C<sub>4</sub>H<sub>4</sub>N<sub>6</sub>S<sub>2</sub> (#15) by HSE06+D3(BJ) (remark: doubtful) => hole effective mass (harmonic mean over directions) 7.721 mₑ